According to DFT (PBEsol), the band of the Si-O stretch of OH bonded to Mg and Si (3 modes per cell) at the reacting site after the step Mg-O-H* + HfCl4 → Mg-O-HfCl3* + HCl (earlier: MgCp2 binds at O-H and loses Cp as CpH, then H2O replaces the grafted group's Cp with OH, releasing CpH) on hydroxylated α-cristobalite SiO$_2$(101) (single silanols, 4.9 OH/nm²) (cell area 1.6 nm²) (remark: not checked against measurements; the product may have lower forms; rough, from few k-points) has a per-cell infrared absorption intensity summed over x and y in the surface plane of 140 km/mol.
At the DFT (PBEsol) level, the band of the bend of SiH bonded to three Si (8 modes per cell) at the reacting site before the step Si-H* + Hf(OMe)4 → Si-Hf(OMe)3* + MeOH on H-terminated Si(100)-(2×1) (one H per dimer atom) (cell area 1.2 nm²) (remark: not checked against measurements; rough, from few k-points) shows a per-cell infrared absorption intensity summed over x and y in the surface plane of 2300 km/mol.